Computed values

compound; functional; remark; reaction energy E_rxn, non-interacting separate adsorbates [eV]
*CH3C(O)2CHC(CH2)O + *O → *CH3C(O)2CHC(CH)O + *OH on Ru(10-11); RPBE//rev-vdW-DF2; not checked against measurements; 0.92
reaction Mo(Cp)* + O* → Mo(cyclo[CCHCHCHCH])* + OH* on Mo(110); rev-vdW-DF2; this method puts whole depositions too far uphill; 0.83